1. BaO, O migration by the vacancy mechanism, rock-salt, charge +2: HSE06 hybrid DFT (remark: not checked against measurements) energy barrier of the shortest elementary jump (3.92 Å) 0.89 eV
2. BaF2, Ba migration by the vacancy mechanism, fluorite-type, charge -2: CCSD(T) embedded in RPA+ (remark: not checked against measurements) energy barrier of the shortest elementary jump (4.38 Å) 2.18 eV
3. monoclinic ZrO2, diffusion of zirconium-site hafnium via zirconium vacancies, q = -4: HSE06 hybrid DFT (remark: this method missed its lab check) activation energy for migration along [0 0 1] 2.98 eV
4. wurtzite BeO, diffusion of beryllium-site calcium via beryllium vacancies, q = -2: HSE06 hybrid DFT ΔEm for migration in the (0 0 1) plane 2.23 eV
5. SnO2 (P42/mnm), Ru migration by the interstitial mechanism, rutile, charge +3, unpaired electrons: 1: HSE06 hybrid DFT (remark: r2SCAN's barrier changed by -0.32 eV from the smaller supercell to the larger, so it may not be converged in the cell's size; If the spin changes on the way, to 3 unpaired electrons, the barrier in r2SCAN could be as low as 1.95 eV; If the spin changes on the way, to 3 unpaired electrons, the barrier in HSE06 could be as low as 2.03 eV) migration barrier Em in the [1 -1 0] direction 2.35 eV
6. θ-Al2O3, zinc diffusing interstitially, q = +2: HSE06 hybrid DFT migration barrier Em in the [0 1 0] direction 1.00 eV
7. α-quartz GeO2, diffusion of oxygen-site sulfur via oxygen vacancies, q = 0: RPA+ on HSE06's orbitals (remark: The program warned of excitonic_instability at the lowest form or on the highest hop, so an electronic state may not be the lowest; At the highest saddle the closed shell isn't the lowest electronic state; this method missed its lab check) activation energy for migration along [0 0 1] 3.54 eV
8. Al2 As4 Sr3 (C2/c), strontium vacancy migration, ion charge: 2, path: the easiest: HSE06 on a learned potential's paths E_mig 0.90 eV
9. bixbyite In2O3, diffusion of indium-site boron via indium vacancies, q = -3: RPA+ on r²SCAN's orbitals (remark: this method missed its lab check) three-dimensional diffusion barrier 2.29 eV
10. HfO2, Cu migration by the interstitial mechanism, monoclinic, charge +2, unpaired electrons: 1: r2SCAN meta-GGA (remark: this method missed its lab check) three-dimensional diffusion barrier 3.16 eV
11. zinc-blende ZnS, diffusion of sulfur-site nitrogen via sulfur vacancies, q = -1: HSE06 hybrid DFT (remark: The lowest form's or the saddle's largest moves, in the smaller cell and then in HSE06, add up to over 0.8 Å, so HSE06's value is less sure) three-dimensional migration energy 3.52 eV, highest saddle-point energy for solute jumps 3.52 eV
12. wurtzite AlN, germanium diffusing interstitially, q = 0: HSE06 hybrid DFT (remark: r2SCAN's value in the smaller cell, where this and the later corrections are taken, differs from the larger cell's by 0.27 eV; this method missed its lab check) ΔEm for migration in the (0 0 1) plane 1.13 eV
13. zinc-blende BN, sulfur diffusing interstitially, q = 0: r2SCAN meta-GGA (remark: this method missed its lab check) three-dimensional diffusion barrier 4.78 eV
14. Y3Al5O12 (Ia-3d), Si migration by the interstitial mechanism, garnet, charge +2: r2SCAN meta-GGA (remark: 1 of the search's elastic bands or relaxations gave no result, which could hide a lower path; In r2SCAN a form with the displaced host atom further from the guest, or the host further rearranged, lies up to 0.4 eV below the lowest compact form) three-dimensional migration energy 1.29 eV
15. zinc-blende GaSb, palladium diffusing interstitially, q = 0: RPA+ on HSE06's orbitals three-dimensional diffusion barrier 0.32 eV
16. C1 Ti2 (Fd-3m), titanium vacancy migration, path: the easiest: r²SCAN on a learned potential's paths E_mig 2.51 eV
17. diamond-cubic Si, tantalum diffusing interstitially, q = +1, unpaired electrons: 2: r2SCAN meta-GGA three-dimensional diffusion barrier 2.34 eV
18. TiO2, F migration by the interstitial mechanism, rutile, charge +1: HSE06 hybrid DFT (remark: At the highest saddle the closed shell isn't the lowest electronic state; this method missed its lab check) activation energy for migration along [1 -1 0] 2.95 eV
19. ZnO (P63mc), C migration by the interstitial mechanism, wurtzite, charge +4: HSE06 hybrid DFT ΔEm for migration in the (0 0 1) plane 1.52 eV
20. 4H-SiC, sodium diffusing interstitially, q = +1: HSE06 hybrid DFT ΔEm for migration in the (0 0 1) plane 2.91 eV
21. bixbyite Y2O3, potassium diffusing interstitially, q = +1: RPA+ on r²SCAN's orbitals (remark: this method missed its lab check) three-dimensional diffusion barrier 1.67 eV
22. zinc-blende AlAs, calcium diffusing interstitially, q = +2: r2SCAN meta-GGA three-dimensional migration energy 1.50 eV
23. fluorite-type NiSi2, boron diffusing interstitially: r2SCAN meta-GGA migration barrier at least along [1 0 0] 0.12 eV
24. Si2N2O (Cmc21), V migration by the interstitial mechanism, orthorhombic, charge +2, unpaired electrons: 3: r2SCAN meta-GGA migration barrier Em in the [0 0 1] direction 0.70 eV
25. Al1 Y2 (Pnma), yttrium vacancy migration, path: the easiest: r²SCAN on a learned potential's paths E_mig 0.49 eV
26. CaS, S migration by the vacancy mechanism, rock-salt, charge +2: r2SCAN meta-GGA (remark: not checked against measurements) energy barrier of the shortest elementary jump (4.03 Å) 1.94 eV
27. β-Si3N4, beryllium diffusing interstitially, q = +2: RPA+ on HSE06's orbitals (remark: this method missed its lab check) activation energy for migration along [0 0 1] 0.12 eV
28. cubic antiperovskite Ca3GeO (Pm-3m), calcium diffusing interstitially, ion charge: 2, path: the easiest: r²SCAN on a learned potential's paths E_mig 0.26 eV
29. ordered zinc-blende In0.5Ga0.5As, platinum diffusing interstitially, q = 0: CCSD(T) embedded in RPA+ (remark: The program warned of gap_may_close; The region's orbitals weren't clearly set apart from the rest in both structures, so the two regions may not be alike) three-dimensional diffusion barrier 0.69 eV
30. tetragonal SnO, hydrogen diffusing interstitially, q = +1: HSE06 hybrid DFT ΔEm for migration in the (0 0 1) plane 0.43 eV
31. zinc-blende ZnTe, diffusion of zinc-site cadmium via zinc vacancies, q = -2: RPA+ on r²SCAN's orbitals (remark: this method missed its lab check) three-dimensional diffusion barrier 1.34 eV
32. zinc-blende CdTe, sulfur diffusing interstitially, q = 0: r2SCAN meta-GGA (remark: The final single points moved r2SCAN's barrier by +0.14 eV, so it depends on the k-points, or on which electronic state a run finds) three-dimensional migration energy 0.37 eV